- A15 Nb₃Te, yttrium replacing niobium, 1 in 24: vdW-DF-cx density of states within about 0.4 eV of the Fermi level 0.545 states/eV per atom